Computed values

Cu (copper) (Fm-3m, no. 225), [001] step on the (110) surface, vicinal (320), 6.3 Å terraces, step height 1 ML, no reconstruction, Cu site with CN = 6 for r_cut = 3.03 Å by DFT (PBEsol) -> outward displacement from the bulk site (normal to the vicinal surface) -0.14 Å, mean change in its bond lengths from the bulk -2.6 %, centre of its occupied d states (relative to the Fermi level) -2.29 eV
NiAl (Pm-3m), (111) surface, 16.5 Å slab, relaxed in the 1×1 cell, cut between atomic planes 0.83 Å apart, with Ni outermost on one side and Al on the other, on the side cut with Al outermost, for the Ni atom 2.43 Å below the outermost atom by DFT (r2SCAN) -> outward displacement from the bulk site 0.00 Å, lateral displacement from the bulk site 0.00 Å, Bader charge -1.71 e, shortest Ni-Al distance 2.427 Å